Cu4OSe (P-43m), (110) surface, 6.6 Å film | PBEsol | calculated band gap E_g 0.59 eV